Calculated properties

Crystal & Space group & Case & Method & Result \\
\hline
LaRu2Si2 & I4/mmm & - & DFT-r2SCAN & ρph(300 K) along the best-conducting direction (r2SCAN, SOC-corrected where applicable) 10.02 μΩ·cm \\
Ti3GeN & Cmcm & - & DFT-r2SCAN & ρph(300 K) along the best-conducting direction (r2SCAN, SOC-corrected where applicable) 16.15 μΩ·cm \\
Nb2MoB2 & P4/mbm & - & DFT-r2SCAN & ρph(300 K) along the best-conducting direction (r2SCAN, SOC-corrected where applicable) 14.04 μΩ·cm \\
Ca4Mg3In & R-3m & - & DFT-r2SCAN & ρph(300 K) along the best-conducting direction (r2SCAN, SOC-corrected where applicable) 18.30 μΩ·cm \\
Ti6ON2 & Pnnm & spin-orbit: if heavy & DFT-r2SCAN & ρph(300 K) along the best-conducting direction (r2SCAN, SOC-corrected where applicable) 19.20 μΩ·cm; resistivity anisotropy ρ_max/ρ_min (r2SCAN, with any spin-orbit correction) 2.60; phonon contribution to the resistivity at 77 K from Ziman's formula with the r2SCAN functional and any spin-orbit coupling (SOC) correction 2.16 μΩ·cm; temperature coefficient of the phonon-limited resistivity at 300 K (r2SCAN, with any spin-orbit correction) 0.447 % per K; Drude scattering time τ at 300 K 16.67 fs; r2SCAN plasma frequency 3.04 eV \\
ZnAl & R-3m & - & DFT-r2SCAN & ρph(300 K) along the best-conducting direction (r2SCAN, SOC-corrected where applicable) 3.76 μΩ·cm \\
MgTi2N3 & Immm & spin-orbit: if heavy & DFT-r2SCAN & ρph(300 K) along the best-conducting direction (r2SCAN, SOC-corrected where applicable) 22.83 μΩ·cm; resistivity anisotropy ρ_max/ρ_min (r2SCAN, with any spin-orbit correction) 1.57; phonon contribution to the resistivity at 77 K from Ziman's formula with the r2SCAN functional and any spin-orbit coupling (SOC) correction 1.41 μΩ·cm; temperature coefficient of resistivity (TCR) due to electron-phonon scattering at 300 K 0.473 % per K; r2SCAN Drude scattering time τ of electrons at 300 K, including any SOC correction 8.9 fs; r²SCAN intraband plasma frequency with spin-orbit coupling correction, if any 4.57 eV \\
Zr3SiN & Cmcm & - & DFT-r2SCAN & ρph(300 K) along the best-conducting direction (r2SCAN, SOC-corrected where applicable) 18.27 μΩ·cm \\
Zr2MoIn & Fm-3m & spin-orbit: if heavy & DFT-r2SCAN & ρph(300 K) along the best-conducting direction (r2SCAN, SOC-corrected where applicable) 35.39 μΩ·cm; resistivity anisotropy ρ_max/ρ_min (r2SCAN, with any spin-orbit correction) 1.00; phonon contribution to the resistivity at 77 K from Ziman's formula with the r2SCAN functional and any spin-orbit coupling (SOC) correction 5.82 μΩ·cm; temperature coefficient of the phonon-limited resistivity at 300 K (r2SCAN, with any spin-orbit correction) 0.358 % per K; r2SCAN Drude scattering time τ of electrons at 300 K, including any SOC correction 11.6 fs; r²SCAN intraband plasma frequency with spin-orbit coupling correction, if any 3.45 eV \\
SrPdIn2 & Cmcm & spin-orbit: if heavy & DFT-r2SCAN & ρph(300 K) along the best-conducting direction (r2SCAN, SOC-corrected where applicable) 16.34 μΩ·cm; resistivity anisotropy ρ_max/ρ_min (r2SCAN, with any spin-orbit correction) 1.73; phonon contribution to the resistivity at 77 K from Ziman's formula with the r2SCAN functional and any spin-orbit coupling (SOC) correction 4.50 μΩ·cm; temperature coefficient of the phonon-limited resistivity at 300 K (r2SCAN, with any spin-orbit correction) 0.344 % per K; r2SCAN Drude scattering time τ of electrons at 300 K, including any SOC correction 11.9 fs; r²SCAN intraband plasma frequency with spin-orbit coupling correction, if any 4.39 eV \\
Sc2AsS & R-3m & - & DFT-r2SCAN & ρph(300 K) along the best-conducting direction (r2SCAN, SOC-corrected where applicable) 17.16 μΩ·cm \\
NiZnAl4 & I4/mcm & spin-orbit: if heavy & DFT-r2SCAN & ρph(300 K) along the best-conducting direction (r2SCAN, SOC-corrected where applicable) 14.04 μΩ·cm; resistivity anisotropy ρ_max/ρ_min (r2SCAN, with any spin-orbit correction) 1.27; phonon contribution to the resistivity at 77 K from Ziman's formula with the r2SCAN functional and any spin-orbit coupling (SOC) correction 1.96 μΩ·cm; temperature coefficient of the phonon-limited resistivity at 300 K (r2SCAN, with any spin-orbit correction) 0.386 % per K; r2SCAN Drude scattering time τ of electrons at 300 K, including any SOC correction 11.9 fs; r²SCAN intraband plasma frequency with spin-orbit coupling correction, if any 5.02 eV \\
Sc6N5 & C2/m & - & DFT-r2SCAN & ρph(300 K) along the best-conducting direction (r2SCAN, SOC-corrected where applicable) 16.33 μΩ·cm \\
Y2PdGe & Amm2 & spin-orbit: if heavy & DFT-r2SCAN & ρph(300 K) along the best-conducting direction (r2SCAN, SOC-corrected where applicable) 22.34 μΩ·cm; resistivity anisotropy ρ_max/ρ_min (r2SCAN, with any spin-orbit correction) 6.12; ρph(77 K) from Ziman's resistivity formula 7.29 μΩ·cm; temperature coefficient of the phonon-limited resistivity at 300 K (r2SCAN, with any spin-orbit correction) 0.353 % per K; r2SCAN Drude scattering time τ of electrons at 300 K, including any SOC correction 14.8 fs; r²SCAN intraband plasma frequency with spin-orbit coupling correction, if any 2.83 eV \\
Zr5Ge3 & P63/mcm & - & DFT-r2SCAN & ρph(300 K) along the best-conducting direction (r2SCAN, SOC-corrected where applicable) 26.56 μΩ·cm \\
Ba2CuZn & P6_3/mmc & - & DFT-r2SCAN & ρph(300 K) along the best-conducting direction (r2SCAN, SOC-corrected where applicable) 44.11 μΩ·cm \\